First-principles data

Within PBEsol ΔSCF on r2SCAN geometries, Zn on Al's site next to Zr on Al's site in wurtzite AlN (space group P63mc) (charge 0, atom: Zr with 4 N at 2.01 to 2.05 Å, part of the defect) (remark: such values missed their lab check, which had only other elements) is found to have a Zr 3d core-level shift with respect to Zr_Al in the +1 charge state of -0.65 eV.

Within r2SCAN ΔSCF on HSE06 geometries, a Zr atom (bonded to 6 O at 2.02 to 2.27 Å; 4.2 Å from the defect's centre; 4.9 Å into the amorphous ZrO2 from the interface) at interstitial H (charge +1; 2.4 Å into the amorphous ZrO2 from the interface) in a stack of a-ZrO<sub>2</sub>/a-Al<sub>2</sub>O<sub>3</sub> stack (remark: atoms' shifts narrowly missed their lab check; one small model of the interface) is found to have a Zr 3d BE shift vs. the same atom without the defect of 0.13 eV.